r²SCAN run on ScGa2Al in #123 finished: bulk modulus = 87 GPa